crystal & space group & system & theory & result \\
\hline
(1 0 0) tetragonal YNi2Si2 surface & I4/mmm & 7.8 Å film & DFT-PBEsol & D(E) averaged from about 0.2 eV below to about 0.2 eV above EF 0.648 states/eV per atom \\
tetragonal CuCoAl2 & P4/mmm & - & DFT (LDA) & D(E) averaged from about 0.2 eV below to about 0.2 eV above EF 0.463 states/eV per atom; average electron speed at the Fermi level 4.576 10⁵ m/s \\
(0 0 1) tetragonal HfZr2N3 surface & I4/mmm & 6.8 Å film & DFT-PBE & D(E) averaged from about 0.2 eV below to about 0.2 eV above EF 0.305 states/eV per atom \\
VAu4 & I4/m & (110) surface, 13.6 Å film & DFT-PBEsol & D(E) averaged from about 0.2 eV below to about 0.2 eV above EF 0.986 states/eV per atom; spin polarization around the Fermi energy 54.97 %; largest on-site spin moment 1.914 Bohr magnetons \\